LDA predicts that WMo3Te8 in Imm2, no. 44 (remark: doubtful) has a mean electron mass of 0.48 m_e.
PBE predicts that Cu2Nb2O7 in C2, no. 5 (remark: doubtful) has an energy of formation of -1.85 eV/atom.